Cu [Fm-3m, no. 225], tensile axis ∥ [100], all other σij = 0 by r2SCAN meta-GGA (remark: past the first instability in r2SCAN) -> volume change (at 10% tensile strain) 3.0 %, volume change (at 12.5% tensile strain) 4.1 %, volume change (at 15% tensile strain) 5.4 %, volume change (at 17.5% tensile strain) 6.8 %, volume change (at 20% tensile strain) 8.2 %, volume change (at 22.5% tensile strain) 9.9 %